At the DFT (r2SCAN) level, the (001) surface plane of TiTh$_{4}$N$_{5}$ (Immm, #71) shows a work function of 2.62 eV.
At the DFT (r2SCAN) level, the (100) surface of Ta2Mo16H3Te24 (P-1) shows a work function of 4.92 eV.
At the DFT (r2SCAN) level, the (201) surface plane of InPt (C2/m, #12) shows a work function of 4.46 eV.
According to DFT (r2SCAN), the (010) surface plane of Hf$_{3}$GeSi$_{5}$ (Cmcm, #63) has a work function of 4.24 eV.
At the r2SCAN+rVV10 level, the (310) surface plane of Rh$_{3}$SbTe$_{2}$ (Cmcm, #63) shows a work function of 4.76 eV.
According to DFT (r2SCAN), the (111) surface plane of Ni$_{10}$MoB$_{3}$ (Fm-3m, #225) (no spin) has a work function of 4.96 eV.
According to DFT (r2SCAN), the (001) surface plane of IrNi$_{2}$Re$_{3}$ (Pmma, #51) (no spin) has a work function of 5.12 eV.
According to DFT (r2SCAN), the (001) surface plane of RuNiLa$_{2}$Ge$_{2}$ (P-4m2, #115) has a work function of 2.03 eV.
According to DFT (r2SCAN), a (111) slab of strontium iron molybdate (Sr2FeMoO6) (Fm-3m) has a work function of 3.23 eV.
According to DFT (r2SCAN), the (001) surface plane of OsLu$_{2}$ (I4/mmm, #139) has a work function of 3.34 eV.
At the DFT (r2SCAN) level, the (01-12) surface of Fe7Co2 (P-3m1) shows a work function of 4.37 eV.
According to DFT (r2SCAN), the (101) surface plane of MnP-type palladium monogermanide (Pnma, #62) has a work function of 4.83 eV.
According to DFT (r2SCAN), the (110) surface plane of Ni$_{3}$Hf (Pm-3m, #221) (no spin) has a work function of 4.31 eV.
At the DFT (r2SCAN) level, the (100) surface plane of NiHoGe$_{3}$ (Cmmm, #65) (no spin) shows a work function of 4.29 eV.
According to DFT (r2SCAN), the (331) surface plane of Heusler AlHfPd$_{2}$ has a work function of 4.38 eV.
At the DFT (r2SCAN) level, the (20-23) surface plane of alpha-lanthanum shows a work function of 2.93 eV. In experiments on La (A3 (hexagonal), P63/mmc), the work function is 3.3 eV (thermionic emission).